{"compound": "MnSiPO", "space_group": "#26", "method": "r2SCAN shifted to the HSE06 gap", "theoretical absorption onset relative to the band gap [eV]": 0.68, "direct absorption onset at α = 10 μm⁻¹ [eV]": 1.28, "α_direct at λ = 589 nm [per μm]": 16, "theoretical maximum power conversion efficiency of a 0.5 μm thick solar cell from direct absorption [%]": 7.7}
{"compound": "LiGeSbSe3", "space_group": "P3m1", "method": "r2SCAN shifted to the HSE06 gap", "theoretical absorption onset relative to the band gap [eV]": 0.18, "direct absorption onset at α = 10 μm⁻¹ [eV]": 1.75, "α_direct at λ = 589 nm [per μm]": 30, "theoretical maximum power conversion efficiency of a 0.5 μm thick solar cell from direct absorption [%]": 27.4}
{"compound": "C14H10O2N2Cl2", "space_group": "P-1", "method": "r2SCAN+rVV10 shifted to the HSE06 gap", "theoretical absorption onset relative to the band gap [eV]": 0.12, "direct absorption onset at α = 10 μm⁻¹ [eV]": 2.74, "α_direct at λ = 589 nm [per μm]": 0.00, "theoretical maximum power conversion efficiency of a 0.5 μm thick solar cell from direct absorption [%]": 8.0}
{"compound": "Rb5CuAs2", "space_group": "#194", "method": "r2SCAN+rVV10 shifted to the HSE06 gap", "theoretical absorption onset relative to the band gap [eV]": 0.77, "direct absorption onset at α = 10 μm⁻¹ [eV]": 1.95, "α_direct at λ = 589 nm [per μm]": 17, "theoretical maximum power conversion efficiency of a 0.5 μm thick solar cell from direct absorption [%]": 13.1}
{"compound": "Ag2HgCl2F2", "space_group": "#12", "method": "r2SCAN shifted to the HSE06 gap", "theoretical absorption onset relative to the band gap [eV]": 0.44, "direct absorption onset at α = 10 μm⁻¹ [eV]": 3.54, "α_direct at λ = 589 nm [per μm]": 0.00, "theoretical maximum power conversion efficiency of a 0.5 μm thick solar cell from direct absorption [%]": 10.3}
{"compound": "α-OsP4", "method": "r2SCAN shifted to the HSE06 gap", "theoretical absorption onset relative to the band gap [eV]": 0.56, "direct absorption onset at α = 10 μm⁻¹ [eV]": 2.53, "α_direct at λ = 589 nm [per μm]": 4.9, "theoretical maximum power conversion efficiency of a 0.5 μm thick solar cell from direct absorption [%]": 16.7}
{"compound": "ordered SnSe0.5S1.5", "space_group": "#2", "method": "r2SCAN+rVV10 shifted to the HSE06 gap", "theoretical absorption onset relative to the band gap [eV]": 0.61, "direct absorption onset at α = 10 μm⁻¹ [eV]": 3.31, "α_direct at λ = 589 nm [per μm]": 0.74, "theoretical maximum power conversion efficiency of a 0.5 μm thick solar cell from direct absorption [%]": 14.8}
{"compound": "UHBr2", "space_group": "#160", "method": "r2SCAN+rVV10 shifted to the HSE06 gap", "theoretical absorption onset relative to the band gap [eV]": 0.03, "direct absorption onset at α = 10 μm⁻¹ [eV]": 2.46, "α_direct at λ = 589 nm [per μm]": 0.00, "theoretical maximum power conversion efficiency of a 0.5 μm thick solar cell from direct absorption [%]": 17.2}
{"compound": "LiYPaSe4", "space_group": "#74", "method": "r2SCAN+rVV10 shifted to the HSE06 gap", "theoretical absorption onset relative to the band gap [eV]": 0.16, "direct absorption onset at α = 10 μm⁻¹ [eV]": 4.08, "α_direct at λ = 589 nm [per μm]": 0.79, "theoretical maximum power conversion efficiency of a 0.5 μm thick solar cell from direct absorption [%]": 16.6}
{"compound": "Cd2PCl2", "space_group": "#14", "method": "r2SCAN shifted to the HSE06 gap", "theoretical absorption onset relative to the band gap [eV]": 0.83, "direct absorption onset at α = 10 μm⁻¹ [eV]": 3.52, "α_direct at λ = 589 nm [per μm]": 0.00, "theoretical maximum power conversion efficiency of a 0.5 μm thick solar cell from direct absorption [%]": 4.7}
{"compound": "Rb2NaCrO4", "space_group": "#4", "method": "r2SCAN+U shifted to the HSE06 gap", "theoretical absorption onset relative to the band gap [eV]": 0.08, "direct absorption onset at α = 10 μm⁻¹ [eV]": 2.55, "α_direct at λ = 589 nm [per μm]": 0.00, "theoretical maximum power conversion efficiency of a 0.5 μm thick solar cell from direct absorption [%]": 4.2}
{"compound": "Cs2GdTbTe4", "space_group": "#164", "method": "r2SCAN+rVV10 shifted to the HSE06 gap", "remark": "4f levels left out", "theoretical absorption onset relative to the band gap [eV]": 0.58, "direct absorption onset at α = 10 μm⁻¹ [eV]": 2.79, "α_direct at λ = 589 nm [per μm]": 0.17, "theoretical maximum power conversion efficiency of a 0.5 μm thick solar cell from direct absorption [%]": 12.1}
{"compound": "Li6AsP", "space_group": "P-6m2", "method": "r2SCAN shifted to the HSE06 gap", "theoretical absorption onset relative to the band gap [eV]": 1.57, "direct absorption onset at α = 10 μm⁻¹ [eV]": 2.93, "α_direct at λ = 589 nm [per μm]": 0.00, "theoretical maximum power conversion efficiency of a 0.5 μm thick solar cell from direct absorption [%]": 2.6}
{"compound": "KTl", "space_group": "#64", "method": "r2SCAN shifted to the HSE06 gap", "theoretical absorption onset relative to the band gap [eV]": 0.19, "direct absorption onset at α = 10 μm⁻¹ [eV]": 0.78, "α_direct at λ = 589 nm [per μm]": 64, "theoretical maximum power conversion efficiency of a 0.5 μm thick solar cell from direct absorption [%]": 8.3}
{"compound": "Rb2Ga3", "space_group": "#139", "method": "r2SCAN shifted to the HSE06 gap", "theoretical absorption onset relative to the band gap [eV]": 0.36, "direct absorption onset at α = 10 μm⁻¹ [eV]": 1.25, "α_direct at λ = 589 nm [per μm]": 59, "theoretical maximum power conversion efficiency of a 0.5 μm thick solar cell from direct absorption [%]": 11.6}
{"compound": "CoRuAsO6", "space_group": "#163", "method": "r2SCAN+U shifted to the HSE06 gap", "theoretical absorption onset relative to the band gap [eV]": 0.11, "direct absorption onset at α = 10 μm⁻¹ [eV]": 2.31, "α_direct at λ = 589 nm [per μm]": 4.6, "theoretical maximum power conversion efficiency of a 0.5 μm thick solar cell from direct absorption [%]": 21.8}
{"compound": "Sr4LaMn5O13", "space_group": "Pm", "method": "r2SCAN+U shifted to the HSE06 gap", "theoretical absorption onset relative to the band gap [eV]": 0.17, "direct absorption onset at α = 10 μm⁻¹ [eV]": 3.13, "α_direct at λ = 589 nm [per μm]": 0.00, "theoretical maximum power conversion efficiency of a 0.5 μm thick solar cell from direct absorption [%]": 6.8}
{"compound": "Ti3Sn2V(PO4)6", "space_group": "#146", "method": "r2SCAN+U shifted to the HSE06 gap", "theoretical absorption onset relative to the band gap [eV]": 0.02, "direct absorption onset at α = 10 μm⁻¹ [eV]": 1.65, "α_direct at λ = 589 nm [per μm]": 0.00, "theoretical maximum power conversion efficiency of a 0.5 μm thick solar cell from direct absorption [%]": 9.0}
{"compound": "In3PO4", "space_group": "#173", "method": "r2SCAN shifted to the HSE06 gap", "theoretical absorption onset relative to the band gap [eV]": 1.03, "direct absorption onset at α = 10 μm⁻¹ [eV]": 2.25, "α_direct at λ = 589 nm [per μm]": 0.00, "theoretical maximum power conversion efficiency of a 0.5 μm thick solar cell from direct absorption [%]": 8.2}
{"compound": "Ac2HgPuO8", "space_group": "#10", "method": "r2SCAN shifted to the HSE06 gap", "theoretical absorption onset relative to the band gap [eV]": 0.08, "direct absorption onset at α = 10 μm⁻¹ [eV]": 2.28, "α_direct at λ = 589 nm [per μm]": 7.7, "theoretical maximum power conversion efficiency of a 0.5 μm thick solar cell from direct absorption [%]": 25.5}
{"compound": "In2SeS2", "space_group": "I41md", "method": "r2SCAN+rVV10 shifted to the HSE06 gap", "theoretical absorption onset relative to the band gap [eV]": 0.03, "direct absorption onset at α = 10 μm⁻¹ [eV]": 3.80, "α_direct at λ = 589 nm [per μm]": 0.00, "theoretical maximum power conversion efficiency of a 0.5 μm thick solar cell from direct absorption [%]": 8.0}
{"compound": "CsCuBrF2", "space_group": "#63", "method": "r2SCAN shifted to the HSE06 gap", "theoretical absorption onset relative to the band gap [eV]": 0.02, "direct absorption onset at α = 10 μm⁻¹ [eV]": 3.06, "α_direct at λ = 589 nm [per μm]": 0.00, "theoretical maximum power conversion efficiency of a 0.5 μm thick solar cell from direct absorption [%]": 8.7}
{"compound": "SnO", "space_group": "#87", "method": "r2SCAN+rVV10 shifted to the HSE06 gap", "theoretical absorption onset relative to the band gap [eV]": 0.24, "direct absorption onset at α = 10 μm⁻¹ [eV]": 2.97, "α_direct at λ = 589 nm [per μm]": 4.8, "theoretical maximum power conversion efficiency of a 0.5 μm thick solar cell from direct absorption [%]": 21.6}
{"compound": "LiCrP2Se6", "space_group": "#5", "method": "r2SCAN+rVV10 shifted to the HSE06 gap", "theoretical absorption onset relative to the band gap [eV]": 0.22, "direct absorption onset at α = 10 μm⁻¹ [eV]": 2.56, "α_direct at λ = 589 nm [per μm]": 0.00, "theoretical maximum power conversion efficiency of a 0.5 μm thick solar cell from direct absorption [%]": 14.5}